Calculated properties

compound  symmetry  functional  result
Sc2CoIr  P4/mmm  r2SCAN  magnetization 0.048 T; spin polarisation P(EF) 18 %
spinel manganese ferrite  Fd-3m  r2SCAN+U  electron effective mass 1.70 m_0
ZrTaGaC  P-6m2  r2SCAN  N(EF) with SOC 0.35 per eV per atom
FeSnF6  C2/m  r2SCAN+U  average net Bader charge per Fe atom 1.67 e; average net Bader charge per Sn atom 2.88 e; average net Bader charge per F atom -0.76 e